DFT results

At the PBE level, LiAl2C2 (space group P-3m1) shows a density of 2.52 g/cm³, an energy above competing phases of 239 meV/atom, a cohesive energy of 4.71 eV/atom and a states at Fermi level of 0.57 per eV per atom.
According to r2SCAN, Cs2IrH5 (space group Fmm2) has a density of 4.20 g/cm³ and a cohesive energy of 2.81 eV/atom.
According to PBE, Sc3Ru3P2N (space group P-62m) has a density of 6.70 g/cm³, a cohesive energy of 5.77 eV/atom and a states at Fermi level of 0.53 per eV per atom.
At the r2SCAN level, Th3Ni2PdIn3 (space group P-62m) (spin-restricted) shows a density of 10.57 g/cm³, a cohesive energy of 4.88 eV/atom and a states at Fermi level of 0.53 per eV per atom.